First-principles data

According to r²SCAN, Sb interstitial in a-Ta₂N (geometry-optimized from the largest cavities, site average) (remark: not checked against measurements; a learned potential made the glass; the glass settled further at some sites) has a solution energy with respect to elemental bulk Sb of 0.41 eV.
According to PBEsol on r2SCAN geometries, Liᵢ in TiSi₂ (titanium disilicide) (space group Fddd, #70) (remark: not checked against measurements) has a Li defect formation energy (reference: elemental bulk Li) of 2.47 eV.
According to r2SCAN+rVV10 on r2SCAN geometries, an added Al atom in a-SiCN:H (H content 21 at.%) (+1 charge state, Fermi level at the middle of the gap, averaged over supercells using the most stable site in each) (remark: not checked against measurements; the glass is a bond-switching model; the guest binds to a flaw of the glass in some cells; the glass settled further in some cells) has a solution energy with respect to elemental bulk Al of -1.73 eV and an E_sol (ref. free Al atom) of -5.47 eV.
At the rev-vdW-DF2 on r2SCAN+rVV10 geometries level, one H2 molecule in amorphous Si4O5N2 (at one cell's lowest site, centred 2.89 Å from the nearest atom of the undisturbed glass, closest contact H to O 2.73 Å) (remark: not checked against measurements; a learned potential made the glass) shows a binding energy of the dissolved species in the host (free gas as zero, negative if bound) of -0.14 eV.
At the r²SCAN level, Zn on C's site in TiC (space group Fm-3m) (remark: not checked against measurements) shows a solution energy of Zn relative to bulk Zn and diamond of 3.60 eV.
According to r2SCAN on r2SCAN+rVV10 geometries, one N2 molecule in a-SiCN:H with 39 at.% H (modeled as Si₃₆N₂₂C₂₈H₅₄) (min.-energy site, 1 cell, d(center–nearest atom) = 2.2 Å in pristine glass, min. contact d(N···H) = 2.47 Å) (remark: not checked against measurements; the glass is a bond-switching model) has a binding energy of the dissolved species in the host (free gas as zero, negative if bound) of 0.14 eV.
At the PBEsol on r2SCAN geometries level, Al_{Mo} in Mo (molybdenum) (space group Im3̄m, #229) (remark: not checked against measurements) shows an Al defect formation energy (reference: elemental bulk Al) of -0.61 eV.
According to r²SCAN, Cu interstitial in a-ZrB₂ (geometry-optimized from the largest cavities, site average) (remark: not checked against measurements; a learned potential made the glass) has a solution energy with respect to elemental bulk Cu of 0.12 eV.